| Formula | Space group | Functional | Occupied Br 4p band center relative to the valence band maximum [eV] |
|---|---|---|---|
| Cs2UBr6 | Fm-3m, No. 225 | r²SCAN+U | -1.87 |